First-principles data

formula & space group & theory & remark & result \\
\hline
Mo2Ti6Zr & P-3m1, No. 164 & r2SCAN + spin-orbit coupling & - & magnetocrystalline anisotropy constant -0.0089 MJ/m³; magneto-crystalline anisotropy energy E_MCA -0.0022 meV per magnetic atom \\
CdP2 & Pna21 & HSE06 + spin-orbit coupling & - & Seebeck coefficient S (undoped, DOS scattering, 900 K) -338 μV/K \\
TiN/Ga2AsSb (001) contact & - & r2SCAN with HSE06 band edges & this method failed a lab check: a barrier's change between two contacts on one III–V crystal; this method failed a lab check: a barrier's change between two nitrides or other such compounds on Si or Ge & n-type Schottky barrier height 0.39 eV; p-type Schottky barrier height 0.02 eV \\
CrY3Na4S8 & R-3m, No. 166 & r2SCAN + spin-orbit coupling & - & orbital moment μL of Cr for spins parallel to [−0.08 −0.16 1] -0.020 μ_B; orbital moment of Cr for a-axis magnetisation -0.019 μ_B \\